{"compound": "hydroxylated monoclinic HfO₂(-111) surface (2.3 terminal OH/nm², 2.3 bridging OH/nm²)", "system": "surface Hf atom (bonded to 6 O, and to Cl of the adsorbate; 1.6 Å below the adsorbate-free surface's top heavy atom; one of 2 alike) beside intact adsorbed TaCl5, adsorbed at a surface density of 0.76 × 10¹⁴ per cm²", "method": "r²SCAN+rVV10", "remark": "a bond of the surface opens", "shortest Hf–O bond [Å]": 2.05, "largest bond length d(Hf–O) [Å]": 2.28, "Hf–Cl bond length to the adsorbate [Å]": 2.62}